According to PBEsol, Cl_N in Hf4C3N (space group P4/mmm) (under +1.6% of biaxial strain in the (001) plane, 1 in 4) (remark: doubtful: it includes the strain energy of another functional's geometry) has a substitution energy of 3.24 eV.
At the r2SCAN level, O substituting for F in H4AsF (space group P63mc) (1 in 6) (remark: doubtful: it includes the strain energy of another functional's geometry) shows a substitution energy of 1.51 eV.
According to PBEsol, Ga_Ge in ThGeSe (space group I4/mmm) (1 in 10) (remark: doubtful) has a substitution energy of 0.58 eV.
At the PBEsol level, Mn_Cd in rock-salt CdS (1 in 16) shows a substitution energy of 0.25 eV.
At the SevenNet-l3i5 (machine-learned potential) level, F_O (site 2 of 3) in β-Li3PO4 (space group Pmn2_1) (1 in 16) shows a substitution energy of 1.39 eV.
At the RPBE level, S_Se in Se (space group Pm-3m) (1 in 64) (remark: doubtful: it includes the strain energy of another functional's geometry) shows a substitution energy of 0.87 eV.
At the PBEsol level, Si_Al (6-fold site) in Al2O3 (space group R3m) (1 in 14) shows a substitution energy of 4.22 eV.
According to PBE, vanadium replacing W (next to 10 Si) in ordered WGe0.5Si1.5 (space group Cmmm) (1 in 8) (remark: doubtful: it includes the strain energy of another functional's geometry) has a substitution energy of -0.46 eV.